First-principles data

We ran PBEsol on HSE06 geometries on Zn on Al's site in wurtzite AlN (P63mc) (charge +1, spin 1, about Cs symmetry) and found that its net unpaired spin on all aluminum atoms combined is 0.05 electrons, its net unpaired spin on all nitrogen atoms combined is 1.83 electrons and its net unpaired spin on all zinc atoms combined is 0.12 electrons.

We ran RPBE ΔSCF on r2SCAN+rVV10 geometries on a surface N atom (bonded to 2 Ta, and to C of the adsorbate; 0.8 Å above the adsorbate-free surface's top heavy atom) beside reacted CF (split into C (on N and Ta) and F (on Ta)) on bare cubic TaN(100), distorted (coverage 0.65 per nm²) (remark: its lab check passed, but had no case like this; the thin slab distorts; the surface is metastable, as it has a lower form; the slab is probably too thin, so it may be 0.4 eV off; other products may be lower) and found that its BE(N 1s) relative to the Fermi edge with single-line experimental calibration is 397.32 eV and its ΔEB(N 1s) relative to the substrate line is -1.13 eV.